Computed values

* 0.25 ML O(fcc)/Ir(111)-(2×2), C atom (in C14H17Ru; bonded to H, 2 C and Ru; one of 8 alike) of the adsorbed product of the step Ru(EtCp)2 → C14H17Ru* + H* (Ru(EtCp)2 dissociates at a C-H bond of an ethyl's CH3), coverage 0.98 per nm²: r2SCAN on r2SCAN+rVV10 geometries (remark: the product may have lower forms; the hole is probably overscreened in this small cell; a charge-transfer final state, so the main line may lie higher) q_Bader(C) with the core hole (hole charge included) -1.25 e, screening electrons gained by the adsorbate with the core hole (Bader count, which overstates charge transfer) 0.45
* pristine ruthenium (0001) substrate, C atom (bonded to H, 2 C and Pt; one of 2 alike) of intact adsorbed Pt(MeCp)Me3, coverage 0.99 per nm²: r2SCAN on r2SCAN+rVV10 geometries (remark: partly dissociated, with a bond stretched by over 18%; at best metastable, as a reacted form is lower) ground-state QTAIM charge of C -0.17 e, q_Bader(C) with the core hole (hole charge included) -1.18 e, screening electrons gained by the adsorbate with the core hole (Bader count, which overstates charge transfer) 0.77, spread of initial-state C 1s binding-energy shifts over like sites (maximum minus minimum) 0.25 eV
* dried amorphous SiO2 surface with strained, exposed Si and a free OH density of 1.4 nm⁻², C atom (bonded to 2 H, C and S) of intact adsorbed HexSH, coverage 0.69 per nm²: r2SCAN on r2SCAN+rVV10 geometries (remark: one small patch, and a learned potential made the glass; the surface is metastable, as it has a lower form) ground-state QTAIM charge of C -0.11 e, q_Bader(C) with the core hole (hole charge included) -1.07 e, screening electrons gained by the adsorbate with the core hole (Bader count, which overstates charge transfer) 0.12
* HfO2(-111) (monoclinic, hydroxylated, 2.3 terminal OH nm⁻² + 2.3 bridging OH nm⁻²), C atom (bonded to O and Co) of intact adsorbed CoCp(CO)2, coverage 0.76 per nm²: r2SCAN on r2SCAN+rVV10 geometries (remark: a bond of the surface opens) ground-state QTAIM charge of C 0.88 e
* hydroxylated α-Al2O3(0001) slab carrying 15.3 bridging OH groups per square nanometer of surface, C atom (bonded to 3 H and C; one of 2 alike) of intact adsorbed AlMe2(OiPr), coverage 0.73 per nm²: r2SCAN on r2SCAN+rVV10 geometries ground-state QTAIM charge of C 0.01 e, q_Bader(C) with the core hole (hole charge included) -1.08 e, screening electrons gained by the adsorbate with the core hole (Bader count, which overstates charge transfer) 0.06
* H–Si(100)(2×1) with one Si–H bond per dimer atom, C atom (in C7H10Ru; bonded to 2 H and 2 C) of the adsorbed product of the step Si-H* + Ru(EtCp)(dmpd) → Si-Ru(EtCp)* + Hdmpd (dmpd = 2,4-dimethylpentadienyl), coverage 0.85 per nm²: r2SCAN on r2SCAN+rVV10 geometries (remark: the product may have lower forms) ground-state QTAIM charge of C 0.10 e, q_Bader(C) with the core hole (hole charge included) -1.07 e, screening electrons gained by the adsorbate with the core hole (Bader count, which overstates charge transfer) 0.28
* pristine molybdenum (110) substrate, C atom (bonded to 3 H and C) of intact adsorbed butanal, coverage 0.89 per nm²: r2SCAN on r2SCAN+rVV10 geometries ground-state QTAIM charge of C 0.05 e
* pristine rhodium (111) substrate, C atom (in C4H10AlO; bonded to 3 H and Al) of reacted AlMe2(OiPr) (split into C4H10AlO (on Rh) and CH3 (on Rh)), coverage 1.01 per nm²: r2SCAN on r2SCAN+rVV10 geometries (remark: other products may be lower) ground-state QTAIM charge of C -0.71 e, q_Bader(C) with the core hole (hole charge included) -1.36 e, screening electrons gained by the adsorbate with the core hole (Bader count, which overstates charge transfer) 0.56
* adsorbate-free (111) surface of CoSi2 with Si/Co/Si as its top three atomic layers, C atom (in CH3Al; bonded to 3 H and Al) of reacted AlHMe2 (split into CH3Al (on Co and Si), H (on Co and Si) and CH3 (on Si)), coverage 0.91 per nm²: r2SCAN on r2SCAN+rVV10 geometries (remark: other products may be lower) ground-state QTAIM charge of C -0.73 e, q_Bader(C) with the core hole (hole charge included) -1.35 e, screening electrons gained by the adsorbate with the core hole (Bader count, which overstates charge transfer) 0.47
* amorphous InGaZnO4 with 6.9 OH per nm², C atom (in C10H14InO4; bonded to 3 H and C; one of 4 alike) of the adsorbed product of the step O-H* + In(acac)3 → O-In(acac)2* + Hacac, coverage 0.86 per nm²: r2SCAN on r2SCAN+rVV10 geometries (remark: one small patch, and a learned potential made the glass; the surface is metastable, as it has a lower form; the product may have lower forms) ground-state QTAIM charge of C -0.01 e, q_Bader(C) with the core hole (hole charge included) -1.13 e, screening electrons gained by the adsorbate with the core hole (Bader count, which overstates charge transfer) 0.11, spread of initial-state C 1s binding-energy shifts over like sites (maximum minus minimum) 0.33 eV
* clean NiAl(110) surface, C atom (bonded to H, O and 2 C) of intact adsorbed iPrOH, coverage 1.08 per nm²: r2SCAN on r2SCAN+rVV10 geometries ground-state QTAIM charge of C 0.38 e
* bare C54-TiSi2(001), C atom (bonded to 3 H and C) of intact adsorbed Pt(MeCp)Me3, coverage 0.64 per nm²: r2SCAN on r2SCAN+rVV10 geometries (remark: the thin slab distorts; the surface is metastable, as it has a lower form; partly dissociated, with a bond stretched by over 18%; at best metastable, as a reacted form is lower) ground-state QTAIM charge of C 0.02 e, q_Bader(C) with the core hole (hole charge included) -1.17 e, screening electrons gained by the adsorbate with the core hole (Bader count, which overstates charge transfer) 0.61